Q: What does LDA give for Na2Hg2GeSn (P-6m2, No. 187)?
A: The density of states within about 0.2 eV of the Fermi energy is 0.312 states/eV per atom.

Task: estimate the rSCAN result for Ni2Mg2Si3 (C2/m, No. 12) (+2% uniaxial strain parallel to [100]).
Answer: density of states within about 0.2 eV of the Fermi energy 0.283 states/eV per atom

Q: What does PBEsol give for Mn2Sc2CSi2 (C2/m, No. 12) (FM)?
A: The density of states within about 0.2 eV of the Fermi energy is 0.608 states/eV per atom, the spin polarisation near the Fermi level is 27.24 % and the largest single-site spin moment (m_max) is 0.712 μ_B.

Task: estimate the LDA result for Ti4CuNi2Pt (P4mm, No. 99).
Answer: density of states within about 0.2 eV of the Fermi energy 1.335 states/eV per atom

Q: What does HISS give for AlNdSi2 (P-3m1, No. 164) (ε_biax = +1.6% in the (0001) plane)?
A: The density of states within about 0.2 eV of the Fermi energy is 0.254 states/eV per atom, the spin polarisation near the Fermi level is 2.08 %, the largest single-site spin moment (m_max) is 3.043 μ_B, the energy difference ΔE with respect to the unstrained lattice is 5.348 meV atom⁻¹ and the average in-plane normal stress (+ tensile, − compressive) is 2.568 GPa.

Q: What does PBEsol give for nickel carbide (P6_322, No. 182) (ε_biax = +0.75% in the (10-10) plane)?
A: The density of states within about 0.2 eV of the Fermi energy is 0.648 states/eV per atom, the energy difference ΔE with respect to the unstrained lattice is 0.993 meV atom⁻¹ and the average in-plane normal stress (+ tensile, − compressive) is 2.209 GPa.

Task: estimate the PBEsol result for Sc3RhCu2Al3 (P-62m).
Answer: density of states within about 0.2 eV of the Fermi energy 0.827 states/eV per atom

Task: estimate the PBEsol result for Cr4WNb5 (P4/mmm, No. 123).
Answer: density of states within about 0.2 eV of the Fermi energy 0.870 states/eV per atom, polycrystalline shear modulus in the Voigt-Reuss-Hill approximation 65.82 GPa, E_Hill 179.9 GPa, c11 379.7 GPa, c12 147.4 GPa and c13 147.9 GPa

Task: estimate the r2SCAN result for Ta5Ti2 (I4/mmm, No. 139).
Answer: density of states within about 0.2 eV of the Fermi energy 1.588 states/eV per atom

Q: What does r2SCAN give for Ni6AgCo (P2/m, No. 10)?
A: The density of states within about 0.2 eV of the Fermi energy is 1.078 states/eV per atom, the spin polarisation near the Fermi level is -72.44 % and the largest single-site spin moment (m_max) is 1.952 μ_B.

Q: What does HSE06 give for ReNb8 (I4/mmm, No. 139) (at p = 8 GPa)?
A: The density of states within about 0.2 eV of the Fermi energy is 0.899 states/eV per atom.

Task: estimate the optB88-vdW result for In2Ni2Au (I4mm, No. 107).
Answer: density of states within about 0.2 eV of the Fermi energy 0.872 states/eV per atom

Task: estimate the WC result for VHfAl2N4 (R3m, No. 160).
Answer: density of states within about 0.2 eV of the Fermi energy 0.215 states/eV per atom

Task: estimate the PBEsol result for CrPt4NiP (P4/mmm).
Answer: density of states within about 0.2 eV of the Fermi energy 0.875 states/eV per atom, spin polarisation near the Fermi level 85.05 %, polycrystalline shear modulus in the Voigt-Reuss-Hill approximation 79.23 GPa, E_Hill 214.0 GPa, c11 327.3 GPa and c12 220.5 GPa

Task: estimate the HISS result for ZnFe4Ta (F-43m, No. 216).
Answer: density of states within about 0.2 eV of the Fermi energy 0.415 states/eV per atom, spin polarisation near the Fermi level -27.96 % and largest single-site spin moment (m_max) 3.062 μ_B

Q: What does optB88-vdW give for In3AuTi4 (P4/mmm, No. 123)?
A: The density of states within about 0.2 eV of the Fermi energy is 0.890 states/eV per atom.